Crystal  Space group  Case  Functional  Remark  Surface formation energy [J m-2]
Cu2Ge3O8 (1 0 0) surface  C2/m  film 4.8 angstroms in thickness  r²SCAN  not the ground state  0.66
V5Ni (0 1 0) surface  Cmmm  film 18.1 angstroms in thickness  MEAM (force field)  -  2.24